## Cs2RhH5 (P4/mmm)
DFT (r2SCAN) results
m*_DOS,e: 1.16 m0
lightest principal electron mass: 0.12 m0
m*e along the heaviest axis: 4.90 m0
vertical energy gap from the conduction band edge to the next band up: 1.88 eV
hole DOS mass: 18.48 m0
smallest principal effective mass of holes: 2.98 m0